Calculated properties

Q: What does HSE give for Li on Ga's site in beta-Ga2O3 [C2/m] (charge -1, spin 1/2, on the Ga site with 4 O at a mean 1.84 Å, about Cs symmetry, nucleus: Ga with 6 O at 1.84 to 2.13 Å, 4.3 Å from the atom with the most spin, mean of 2 alike) (remark: the isotropic part lacks core polarization)?
A: The gallium-69 hyperfine parameter along the principal axis of weakest coupling is -2.81 MHz, the middle principal value of A(⁶⁹Ga) by magnitude is -3.33 MHz and the largest-magnitude principal value of the ⁶⁹Ga hyperfine tensor is -3.60 MHz.

Q: What does LDA give for an antiparallel bilayer of CdCl2 on HfSe2 in AbC CbA stacking (sites lettered from the bottom, anions in capitals, strained to a common lattice) (remark: not checked against measurements)?
A: The relative stacking energy (AbC AcB set to zero) is 53.71 meV per unit cell, the interlayer distance between facing atomic planes is 3.560 Å and the out-of-plane potential difference (top minus bottom, in vacuum) is 88.5 mV.

Q: What does r²SCAN give for interstitial Na at the threading mixed (a+c) dislocation in AlN [P63mc, #186] (b = 1/3⟨11-23⟩, line direction [0001], slip plane (1-100), lowest-energy core found, one defect every 10.0 Å along the line)?
A: The d_min(Na–X) in bulk, X = any neighboring atom, charge state +1 is 2.10 Å and the Löwdin atomic charge on Na in the bulk (q = +1) is 0.89 e.

Q: What does PBEsol ΔSCF on r²SCAN geometries give for the Be_Ga–H_i complex in CuAu-I ordered InGaAs2 (In and Ga in alternate (001) planes (the real alloy is mostly random), charge 0, atom: Be with 3 As at 2.22 to 2.25 Å, part of the defect) (remark: such values missed their lab check, which had only other elements; one k-point can split like atoms by about 0.3 eV)?
A: The Be 1s core-level binding energy shift relative to substitutional Be on the Ga site in charge state -1 is 0.53 eV.

Task: estimate the PBEsol ΔSCF on HSE06 geometries result for a Si atom (bonded to 4 N at 1.71 to 1.78 Å; 3.4 Å from the defect's centre; 3.2 Å into the amorphous Si3N4 from the interface at the N face (000-1) of GaN) at an N vacancy (charge +3; 4.0 Å into the amorphous Si3N4 from the interface at the N face (000-1) of GaN) in a stack of Si3N4 on polar-face GaN (remark: atoms' shifts narrowly missed their lab check; one small model of the interface; the frozen core made Si's shifts 12% too large in test molecules).
Answer: EB(Si 2p, with defect) − EB(Si 2p, same atom without defect) 1.57 eV, Si 2p binding-energy shift excluding final-state screening, vs. the same atom with no defect 1.68 eV and final-state component of the Si 2p CLS vs. the same atom in the defect-free cell -0.11 eV

Task: estimate the TASK result for an O vacancy with 2 H atoms added near the interface between orthorhombic HfO2(100) and amorphous SiO2 (0.3 Å beyond interface 1, inside orthorhombic HfO2) (remark: one site in one model; the passivant doesn't stay bonded at the defect; includes a wider rearrangement of the stack; its depth differs with its charge; the same calculation in HSE06 missed its lab check).
Answer: Fermi energy, from the orthorhombic HfO2 VBM, at which charge states +4 and +2 are equally stable 2.38 eV

Q: What does DD-PBE0 on HSE06 geometries give for the F_O–H_i complex in o-HfO2 [Pca21, #29] (charge -1, spin 1/2, on the O site with 3 Hf at a mean 2.10 Å, about C1 symmetry, nucleus: O with 3 Hf at 2.04 to 2.14 Å and 1 H at 2.31 Å, 2.14 Å from the atom with the most spin) (remark: this charge is never the stable one; the electron may be partly the host's own)?
A: The isotropic part of the ¹⁷O hyperfine tensor is -15.0 MHz, the uniaxial hyperfine constant b of the oxygen-17 nucleus (A∥ = a + 2b) is -5.59 MHz, the eQV_zz/h at the ¹⁷O nucleus is 1.74 MHz and the spin density integrated over the atom's Voronoi cell is 0.070 electrons.

Q: What does r²SCAN+rVV10 give for the reaction Si-C + H2S → Si-SH + H-C of one molecule with one Si-C bond in organosilicate glass (SiCOH) with CH2 as a quarter of its bridges (modelled as Si32C16O48H32) (at one 1.85 Å bond picked as typical, with the attacked Si bonded to 2 O and 2 C, and the leaving C to 2 H and 2 Si at angles of 110°, 110° and 111° to the bond, in the product) (remark: the glass is a bond-switching model)?
A: The Bader atomic charge Q of the attacked silicon centre is 3.00 e, the q_Bader(leaving C) is -0.74 e, the QTAIM charge of the molecule's S atom is -0.66 e and the q_Bader(transferred H) is 0.05 e.

Q: What does r²SCAN with half a core hole give for an O atom (neighbours Ga at 1.82 Å (which has 4 O), Zn at 1.99 Å (4 O), In at 2.10 Å (5 O); 2.57 Å from the defect) at an O vacancy (charge +2; the missing O was bonded to 2 In and 1 Ga; nearest metals In at 1.4 Å, In at 2.5 Å, Zn at 2.9 Å, Ga at 3.0 Å and Zn at 3.3 Å) in amorphous indium gallium zinc oxide with an atomic ratio of In:Ga:Zn = 5:1:3 (broadening = 1 eV, energy calibrated to expt. ZnO peak) (remark: not checked against measurements; a learned potential made the glass; includes a lasting rearrangement of the glass)?
A: The X-ray absorption cross-section σ at O K-edge peak 1 of 4 is 0.97 Mb, the cross section at the 2nd of 4 maxima in the O K-edge NEXAFS is 1.05 Mb, the O K-edge absorption cross section at the 3rd of 4 peaks is 0.74 Mb and the O K-edge NEXAFS peak height (absolute cross section, 4th of 4 peaks) is 0.53 Mb.

Q: What does r²SCAN ΔSCF on HSE06 geometries give for a Hf atom (bonded to 6 O at 1.95 to 2.33 Å; 3.3 Å from the defect's centre; 3.3 Å into the amorphous HfO2 from the SiO2/HfO2 interface nearest the channel's lower face) at an O vacancy (charge 0; 4.8 Å into the amorphous HfO2 from the SiO2/HfO2 interface nearest the channel's upper face) in a stack of film of HfO2 on SiO2-covered Si(110) (remark: atoms' shifts narrowly missed their lab check; one small model of the interface; without the defect, a final state kept from drawing electrons into an empty level; a final state kept from drawing electrons into an empty level; the frozen core made Hf's shifts 21% too large in test molecules)?
A: The EB(Hf 4f, with defect) − EB(Hf 4f, same atom without defect) is -0.14 eV.

Task: estimate the HSE06 on r²SCAN+rVV10 geometries result for h-BN-like GaN with 8.33% In substitution on the cation sublattice, layers constrained to be planar (0% biaxial strain relative to the wurtzite phase's (0001) plane, one Ga44In4N48 SQS cell) (remark: not checked against measurements).
Answer: ΔE vs. wurtzite film 566.3 meV per formula unit

Task: estimate the RPBE//rev-vdW-DF2 result for the reaction Pt(CH3)3(Cp)* → Pt(CH3)3* + (Cp)* on Si-terminated PtSi(011) (axes b < a < c) precovered with 3.8 CH3 per nm² (1.58 nm² cell) (remark: the barrier may be too high, as the path starts above the reactants' lowest state; the saddle has no imaginary mode on a rigid slab; further bonds break past the saddle; the reactant is unbound in this method, so this means little).
Answer: transition-state energy relative to the adsorbed reactant 1.38 eV

Task: estimate the PBEsol (partly with r²SCAN force constants) + T-matrix and Boltzmann transport result for an As_N center in beta-Si3N4 (Wyckoff 6h (N), charge -2, As off-centre, without free-carrier scattering, averaged over crystal directions) (remark: the same calculation in r2SCAN missed its lab check on dopants that give free carriers; the defect's scattering is probably a little low; may not be converged in the phonon mesh; rough, as it's largely extrapolated to long waves; this method makes the pure crystal's conductivity far too high).
Answer: lattice part of the thermal conductivity at 300 K with 1 × 10²¹ defects per cm³ 19.1 W m-1 K-1

Task: estimate the rev-vdW-DF2 result for the reaction Ti(N(CH3)2)3(Cp)* + H* → Ti(N(CH3)2)3* + CpH* on Si-terminated TiSi(210) (axes b < c < a) (remark: this method puts whole depositions too far uphill).
Answer: reaction energy with each species adsorbed separately -0.97 eV

Q: What does r²SCAN give for the Na_Zn–Vac_Zn complex in zincblende ZnS (minimum-energy configuration at every charge state) (remark: not checked against measurements)?
A: The lowest eigenvalue of the elastic dipole tensor in charge state -1, with the Fermi level at the VBM (positive for lattice expansion) is -6.0 eV, the middle principal elastic dipole moment at charge -1, Fermi level at VBM (sign convention: positive expands the crystal) is 4.4 eV and the P_max(q = -1, EF = E_VBM), largest eigenvalue of the elastic dipole tensor (positive = expansion) is 6.2 eV.

Task: estimate the rev-vdW-DF2 result for the reaction Ti(N(CH3)2)2Cl2* → Ti(N(CH3)2)2Cl* + Cl* on Si-terminated C54-TiSi2(111) precovered with 5.1 I per nm² (surface cell area 1.36 nm²) (remark: this method missed its lab check on clean surfaces' barriers; the barrier may be too high, as the path starts above the reactants' lowest state; the layer rearranges into a higher form than its reference, and a lower one may exist; any barrier to entering the layer is left out).
Answer: ETS relative to the gas-phase reactant -0.24 eV

Q: What does PBEsol ΔSCF on r²SCAN+rVV10 geometries give for a C atom (bonded to 3 C, and to Rh of the surface) of intact adsorbed Pt(MeCp)Me3 on clean (111) surface of rhodium (coverage 1.01 × 10¹⁴ cm⁻²) (remark: not checked against measurements; partly dissociated, with a bond stretched by over 18%)?
A: The core-level C 1s binding-energy shift (relative to C bonded to 3 C and Pt in gaseous Pt(MeCp)Me3, after adding the adsorbate-free surface's work function) is -1.58 eV.

Q: What does LAK + Landauer transport give for Mo on the Ru site at the Σ3 (111)[1-10] symmetric tilt grain boundary of CsCl-type RuAl (areal solute density 3.24 atoms/nm²) (remark: the same calculation in r2SCAN missed its lab check on pure metals' clean boundaries; may not be converged)?
A: The impurity-induced excess boundary resistance (resistance × area) is 0.9 fΩ m², the RA is 2.43 fΩ m², the average electron reflection coefficient is 77.1 % and the Landauer conductance per unit cross-sectional area is 0.3174 ×10¹⁵ S/m².

Q: What does LAK with a full core hole on r²SCAN geometries give for an O atom (neighbours Ga at 1.89 Å (which has 4 O), Zn at 1.91 Å (4 O), Zn at 1.98 Å (4 O), Zn at 2.08 Å (4 O)) in amorphous gallium zinc oxide with an atomic Ga:Zn ratio of 1:5 (non-defective cell, melt-quench realization 2, spectrum broadened by 1 eV, photon energies calibrated using the experimental ZnO peak) (remark: not checked against measurements; a learned potential made the glass)?
A: The X-ray absorption cross-section σ at O K-edge peak 1 of 3 is 1.09 Mb, the cross section at the 2nd of 3 maxima in the O K-edge NEXAFS is 1.11 Mb and the O K-edge absorption cross section at the 3rd of 3 peaks is 0.47 Mb.

Task: estimate the HSE result for the Al_Si–Li_i complex in quartz (SiO2) [P3221, #154] (charge -1, spin 1/2, about C1 symmetry, nucleus: Li with 4 O at 1.83 to 1.96 Å, 1 Al at 2.56 Å and 1 Si at 2.62 Å, part of the defect, 3.45 Å from the atom with the most spin) (remark: this charge is never the stable one).
Answer: ⁷Li isotropic hyperfine coupling constant 11.0 MHz, ⁷Li dipolar hyperfine coupling T (A∥ = a_iso + 2T) 1.59 MHz, CQ(⁷Li) 0.07 MHz, spin density integrated over the atom's Voronoi cell 0.015 electrons, PAW-sphere s spin population of the atom 0.001 electrons and p-orbital spin population in the atom's PAW sphere 0.002 electrons

Q: What does HSE give for one Cl atom replacing one O atom in amorphous Ga-Zn oxide (Ga:Zn atomic ratio 1:2) (on O site, pre-defect bond distances 1.92 Å to Ga and 1.96/1.99/2.09 Å to Zn) (remark: a learned potential made the glass; not checked against measurements; one site in one model; includes a lasting rearrangement of the glass)?
A: The Fermi level, counted upwards from the conduction band minimum, at which the ion takes two electrons and parts into a neutral O vacancy and a distant ion (charge +1) is 0.09 eV.

Q: What does r²SCAN give for the N_Si–H complex near the Si(001)/HfO2 interface (in the silicon layer, 8.2 Å away from interface 2 with HfO2, bottom (001) face) (remark: one site in one model; the passivant doesn't stay bonded at the defect; not checked against measurements)?
A: The binding energy ΔEb at EF − EV(Si) = 0 (reference: H interstitial 7.9 Å into the Si, positive for a bound state) is 1.58 eV, the energy gained on trapping H from an interstitial site 7.9 Å deep in the Si with EF at Si midgap is 2.03 eV and the binding energy EB in the n-type limit (EF at the Si CBM, reference: H interstitial 7.9 Å into the Si, positive means bound) is 1.96 eV.

Q: What does GGA-PBEsol give for grain-boundary diffusion of H along the (11-21)[1-100] symmetric tilt boundary of hcp Ru (remark: the same calculation in r2SCAN missed its lab check)?
A: The E(substitutional H) − E(most stable H state there) is 1.65 eV and the excess energy of H on an interstitial site over the most favorable H configuration there is 0.00 eV.

Task: estimate the result of a mean-field microkinetic model on optB88-vdW//rev-vdW-DF2 (worse than guessing on published processes) for thermal ALD of NiSi2 on Si-terminated NiSi2(111) from NiCp2, then SiHCl3, then H2 (doses: 10 Pa for 2 s then 100 Pa for 10 s then 100 Pa for 10 s, with 5 s purges) (remark: this model missed its lab check; growth from the precursor alone may be false; the model has no sink for the precursor's carbon, so any that stays limits growth; saturation is unsure, as dense layers rebuild the surface; self-limited growth, off the film's composition, with solid C favoured).
Answer: net Ni atom uptake per ALD cycle at 400 °C 1.9 atoms/nm²

Task: estimate the r²SCAN on r²SCAN+rVV10 geometries result for one Ar atom in amorphous LaAlO3 (remark: not checked against measurements; a learned potential made the glass; in some cells counted from a lower form of the glass, or a structure isn't fully relaxed).
Answer: ΔE_sol (free gas → lowest-energy site, negative if exothermic, median over 5 cells) 1.09 eV

Task: estimate the r²SCAN result for Zn on Hf's site near the interface of amorphous HfO2 on amorphous InGaZnO4 (1.3 Å into the amorphous HfO2 from interface 2, at a site bonded to 6 O) (remark: one site in one model; a metastable level in HSE06; the glass itself may hold the carrier; includes a wider rearrangement of the stack; involves a charge at which the stack's own anions bond to each other; the same calculation in HSE06 missed its lab check).
Answer: (+2/+1) charge transition level above the VBM of amorphous InGaZnO4 0.65 eV, (+1/0) charge transition level above the VBM of amorphous InGaZnO4 0.76 eV and (0/-1) charge transition level above the VBM of amorphous InGaZnO4 1.26 eV

Task: estimate the RPBE on rescaled PBEsol geometries result for the Pb solute atom at the (110) surface of Mo [Im-3m, #229] (non-reconstructed (5 4 -1) slab, steps ∥ [1-11], 11.5 Å terraces, 8.1 Å of step per Pb atom, E = 0 for Pb occupying a first-layer Mo lattice site at the terrace center) (remark: not checked against measurements; the guest largely left this site as it relaxed).
Answer: site energy for substitution of a top-layer Mo atom at the foot of the step 1.42 eV

Q: What does ωB97M-V//ωB97X-D3(BJ) give for the gas-phase dissociative electron attachment e⁻ + MgCp(OSiMe3) → Mg(OSiMe3) + Cp⁻ (remark: not checked against measurements)?
A: The thermochemical onset at 0 K is 1.83 eV.

Q: What does r²SCAN+rVV10 give for acetic acid adsorbed on 4H-SiC(000-1), with one H on each top C atom (molecular adsorption, coverage 1.02 nm⁻²) (remark: not checked against measurements)?
A: The Ead (negative values indicate attraction to the surface) is -0.29 eV.

Task: estimate the r²SCAN on r²SCAN+rVV10 geometries result for a C atom (bonded to 3 H and Si; one of 3 alike) of intact adsorbed SiMe3(OEt) on hydroxylated m-ZrO2(-111) slab with 4.5 bridge-bonded OH per nm² of surface (coverage 0.75 × 10¹⁴ cm⁻²) (remark: a bond of the surface opens).
Answer: ground-state partial charge on C from Bader analysis -0.76 e, Bader atomic charge q(C) in the core-hole final state, hole charge counted -1.40 e, core-hole-induced increase in the adsorbate's Bader electron count (overestimates CT) 0.09 and CLS_max − CLS_min for C 1s over like atoms (initial state) 0.18 eV

Task: estimate the RPBE//rev-vdW-DF2 result for the reaction Pt(CH3)2(cod)* → Pt(cyclo[CH2CH2CHCHCH2CHCHCH])(CH3)2* + H* on Pt(111) (cod: 1,5-cyclooctadiene) (remark: it probably has a faster way to split; the reactant is unbound in this method, so this means little).
Answer: transition-state energy relative to the adsorbed reactant 0.45 eV

Task: estimate the r²SCAN with HSE06 band edges + a hydrogenic model with r²SCAN's band mass result for Ir on Zn's site in Zn2SnO4 [P4122] (on the 4a site with 6 O neighbours at a mean 2.13 Å) (remark: spin-orbit coupling matters here, and is left out; less sure for a partly filled d or f shell; the host's gap may be too narrow).
Answer: (+/0) CTL above the VBM 3.24 eV and donor ionization energy (+/0) 0.03 eV